First-principles data

Within DFT-r2SCAN, CuPF$_{6}$ (Fm$\bar{3}$m) is found to have a gap slope with pressure of -12.5 meV/GPa, a calculated gap slope with log volume of 0.54 eV, a calculated least direct gap slope with log volume of 0.54 eV and a hydrostatic bulk modulus of 43.0 GPa.
Within DFT-r2SCAN, Y$_{8}$NSe$_{4}$S$_{3}$ (R$\bar{3}$m) is found to have a states at the Fermi level per eV per atom of its element (Y 4d) of 0.62, a states at the Fermi level per eV per atom of its element (N 2p) of 0.059, a states at the Fermi level per eV per atom of its element (Se 4p) of 0.084 and a states at the Fermi level per eV per atom of its element (S 3p) of 0.051.
Within DFT-r2SCAN, La$_{2}$NiPdAs$_{2}$ (P$\bar{6}$m2) is found to have a resistivity times mean free path along worst axis of 152 ×10⁻¹⁶ Ω m².
Within DFT-r2SCAN, ZrTa14Nb (Cmmm) is found to have an electrons per atom (filled shells, Zr 4d) of 3.2, a band centre from the Fermi level (filled shells, Zr 4d) of -1.68 eV, an electrons per atom (filled shells, Ta 5d) of 4.0, a band centre from the Fermi level (filled shells, Ta 5d) of -1.68 eV, an electrons per atom (filled shells, Nb 4d) of 4.4 and a band centre from the Fermi level (filled shells, Nb 4d) of -1.63 eV.
Fe6ZnGe6 (P6/mmm) was studied in DFT-r2SCAN, where its resistivity times mean free path along worst axis equals 40.7 ×10⁻¹⁶ Ω m².
Within r2SCAN+rVV10, Rb₂ThI₅Cl (I4mm) is found to have a mean Bader charge (Rb) of 0.88 e, a mean Bader charge (Th) of 2.30 e, a mean Bader charge (I) of -0.67 e and a mean Bader charge (Cl) of -0.72 e.
Zr$_{4}$InBiN$_{2}$ (P$\bar{6}$m2) was studied in DFT-r2SCAN, where its field gradient Vzz (In) equals -26.7 ×10²¹ V/m², its field gradient's asymmetry (In) equals 0.00, its quadrupole coupling size (In) equals 499 MHz, its highest NQR line (In) equals 83.1 MHz, its field gradient Vzz (Bi) equals -38.3 ×10²¹ V/m² and its field gradient's asymmetry (Bi) equals 0.00.
AgZrO(AsO$_{4}$) (C2/c) was studied in r2SCAN shifted to the HSE06 gap, where its refractive index at 589 nm (perpendicular to the bc plane) equals 1.87, its refractive index at 589 nm (along b) equals 1.91 and its refractive index at 589 nm (along c) equals 2.01.
Cs2Zn2CrTe4 (C2/m) was studied in r2SCAN+rVV10, where its electron density of states mass equals 4.2 m_e, its effective density of conduction states at 300 K equals 2.2e+20 per cm³, its distance to the next conduction band of its spin equals 0.59 eV, its hole mass equals 6.6 m_e, its hole density of states mass equals 7.8 m_e and its effective density of valence states at 300 K equals 5.5e+20 per cm³.
Sc$_{3}$Bi$_{2}$Sb (Immm) was studied in r2SCAN+rVV10, where its interband ε2 (3 eV) equals 15 and its interband ε2 (5 eV) equals 8.1.
MgPtIn (F$\bar{4}$3m) was studied in DFT-r2SCAN, where its bulk modulus equals 93 GPa.
Within DFT-r2SCAN, LaGa$_{2}$Al$_{2}$ (I4/mmm) is found to have a reflectance (450 nm) of 56 %, a reflectance (550 nm) of 57 %, a reflectance (633 nm) of 61 % and a reflectance (650 nm) of 62 %.
Within DFT-r2SCAN, BaCu5AuP2 (P4/mmm) is found to have a volume of 16.8 Å³ per atom.
Within DFT-r2SCAN, BaPdAg$_{2}$ (Cmcm) is found to have a resistivity times mean free path along worst axis of 31.7 ×10⁻¹⁶ Ω m².
Within DFT-r2SCAN, Rb2LiAuH4 (Fddd) is found to have a volume of 19.4 Å³ per atom.
C6H4O2NCl (P-1) was studied in DFT-HSE06, where its calculated least direct gap equals 4.52 eV and its calculated band gap with spin-orbit coupling equals 4.45 eV.